{"formula": "Ir on Mo's site in free-standing monolayer 2H-MoTe2", "xc": "HSE", "remark": "such sites, shapes and spins missed their lab check", "shortest Ir–Te interatomic distance at charge 0 [angstrom]": 2.59, "Bader partial charge on the Ir atom, cell charge 0 [e]": -0.56, "shortest Ir–Te interatomic distance at charge -1 [angstrom]": 2.62, "Bader partial charge on the Ir atom, cell charge -1 [e]": -0.53}